Calculated properties

Within LDA, InCu$_2$ScO$_4$ (#12) (-3% equibiaxial strain in (001), other strain components zero) is found to have a ⟨d$_{NN}$⟩ of 1.841 Å, a distance from indium to the closest atom in its first coordination shell of 2.103 Å and a maximum distance from In to its first-shell neighbors of 2.142 Å.
Ti2NbN3 (I4/mmm) (+2.4% biaxial strain in the (001) plane, other dimensions held) was studied in PBEsol, where its ⟨d$_{NN}$⟩ equals 2.100 Å, its distance from niobium to the closest atom in its first coordination shell equals 2.167 Å and its maximum distance from Nb to its first-shell neighbors equals 2.189 Å.
Within PBEsol, Nb$_3$TaN$_4$ (#187) ([0001] axis strained by +1.5%, remaining dimensions unchanged) is found to have a ⟨d$_{NN}$⟩ of 2.222 Å, a distance from niobium to the closest atom in its first coordination shell of 2.227 Å and a maximum distance from Nb to its first-shell neighbors of 2.238 Å.
Al$_3$Cu$_2$Pt (#123) (constrained to the NiCu$_2$Al$_3$ lattice) was studied in PBEsol, where its ⟨d$_{NN}$⟩ equals 2.517 Å and its mean distance between the platinum site and the 8 closest atoms equals 2.580 Å.
Within PBE+D3(BJ), TaZrSe4 (P-3m1) (on the lattice of TaMoSe4) is found to have a ⟨d$_{NN}$⟩ of 2.603 Å and a mean distance between the zirconium site and the 6 closest atoms of 2.630 Å.
Within r²SCAN+D3(BJ), TiZrSe$_4$ (#10) (+2.4% equibiaxial strain in (100), other strain components zero) is found to have a ⟨d$_{NN}$⟩ of 2.609 Å, a distance from zirconium to the closest atom in its first coordination shell of 2.689 Å and a maximum distance from Zr to its first-shell neighbors of 2.693 Å.
AlMn$_2$O$_4$ (#74) (+1.5% equibiaxial strain in (001), other strain components zero) was studied in PBE, where its ⟨d$_{NN}$⟩ equals 1.878 Å, its distance from manganese to the closest atom in its first coordination shell equals 1.996 Å and its maximum distance from Mn to its first-shell neighbors equals 2.196 Å.
Within PBEsol, CoIr (#166) ([0001] axis strained by +2.4%, remaining dimensions unchanged) is found to have a ⟨d$_{NN}$⟩ of 2.614 Å, a distance from iridium to the closest atom in its first coordination shell of 2.614 Å and a maximum distance from Ir to its first-shell neighbors of 2.633 Å.
Within PBEsol, SrCl2 (Pnnm) is found to have a ⟨d$_{NN}$⟩ of 2.872 Å, an a-axis lattice constant of 6.629 Å, a lattice constant c of 4.442 Å and a mean distance between the strontium site and the 6 closest atoms of 2.876 Å.
Within PBE, C16 NiZr$_2$ (#140) (+1.6% equibiaxial strain in (001), other strain components zero) is found to have a ⟨d$_{NN}$⟩ of 2.738 Å, a distance from nickel to the closest atom in its first coordination shell of 2.619 Å and a maximum distance from Ni to its first-shell neighbors of 2.798 Å.
NaBa3BiO6 (R-3c) (+2% uniaxial strain along [1-100], other dimensions held) was studied in LDA, where its ⟨d$_{NN}$⟩ equals 2.291 Å, its distance from sodium to the closest atom in its first coordination shell equals 2.457 Å and its maximum distance from Na to its first-shell neighbors equals 2.479 Å.
ZrWB4 (P-6m2) (+3.6% shear strain between [1-100] and [0001]) was studied in PBE, where its ⟨d$_{NN}$⟩ equals 1.977 Å, its distance from boron to the closest atom in its first coordination shell equals 1.770 Å and its maximum distance from B to its first-shell neighbors equals 1.873 Å.
A sheet of ZrSSe (on the lattice of SnSSe) was studied in r2SCAN, where its ⟨d$_{NN}$⟩ equals 2.611 Å, its out-of-plane distance between the outermost atoms equals 3.203 Å and its mean distance between the zirconium site and the 6 closest atoms equals 2.634 Å.
Within PBEsol, a nanosheet of MoWSe$_4$ (constrained to the WMoS$_4$ lattice) is found to have a ⟨d$_{NN}$⟩ of 2.499 Å, an out-of-plane distance between the outermost atoms of 3.440 Å and a mean distance between the selenium site and the 3 closest atoms of 2.501 Å.
A nanosheet of carbon (C) (+0.5% in-plane uniaxial strain perpendicular to the shortest lattice vector) was studied in PBE (remark: doubtful: the k-mesh, or the interpolation on it, may be too coarse), where its ⟨d$_{NN}$⟩ equals 1.422 Å, its distance from carbon to the closest atom in its first coordination shell equals 1.422 Å, its maximum distance from C to its first-shell neighbors equals 1.433 Å and its resulting in-plane strain in the transverse direction equals -0.196 %.
Within r²SCAN+D3(BJ), Tl$_8$TeS$_3$Se$_4$ (#156) (constrained to the In$_8$TeS$_3$Se$_4$ lattice) is found to have a ⟨d$_{NN}$⟩ of 2.674 Å and a mean distance between the thallium site and the 4 closest atoms of 2.713 Å.
Within PBE, BiInBa$_2$ (#38) (+3.6% shear deformation between [100] and [001]) is found to have a ⟨d$_{NN}$⟩ of 3.421 Å, a distance from bismuth to the closest atom in its first coordination shell of 3.163 Å and a maximum distance from Bi to its first-shell neighbors of 3.189 Å.
HfTiNbN3 (Imm2) (+3% shear strain between [010] and [100]) was studied in PBEsol, where its ⟨d$_{NN}$⟩ equals 2.156 Å, its distance from hafnium to the closest atom in its first coordination shell equals 2.168 Å and its maximum distance from Hf to its first-shell neighbors equals 2.200 Å.
Within PBE, Sn$_5$Ge$_7$ (#143) (+1.2% shear deformation between [0001] and [11$\bar{2}$0]) is found to have a ⟨d$_{NN}$⟩ of 2.598 Å, a distance from tin to the closest atom in its first coordination shell of 2.630 Å and a maximum distance from Sn to its first-shell neighbors of 2.808 Å.
Sn$_2$CuAgNi$_4$ (#166) (+1.5% equibiaxial strain in (10$\bar{1}$0), other strain components zero) was studied in PBE, where its ⟨d$_{NN}$⟩ equals 2.597 Å, its distance from tin to the closest atom in its first coordination shell equals 2.603 Å and its maximum distance from Sn to its first-shell neighbors equals 3.093 Å.
Si$_3$Ge$_5$ (#8) (+1.5% equibiaxial strain in (001), other strain components zero) was studied in r2SCAN, where its ⟨d$_{NN}$⟩ equals 2.421 Å, its distance from silicon to the closest atom in its first coordination shell equals 2.410 Å and its maximum distance from Si to its first-shell neighbors equals 2.452 Å.
Within PBEsol, VC (Fm-3m) (on the lattice of NbC) is found to have a ⟨d$_{NN}$⟩ of 2.224 Å and a mean distance between the vanadium site and the 6 closest atoms of 2.224 Å.
Co$_5$La (#191) (constrained to the LaPt$_5$ lattice) was studied in PBEsol, where its ⟨d$_{NN}$⟩ equals 2.750 Å and its mean radius of the first coordination shell around the cobalt site equals 2.682 Å.
Fe$_2$PbO$_4$ (#9) (+0.75% shear deformation between [010] and [001]) was studied in PBE, where its ⟨d$_{NN}$⟩ equals 1.925 Å, its distance from oxygen to the closest atom in its first coordination shell equals 1.843 Å and its maximum distance from O to its first-shell neighbors equals 1.883 Å.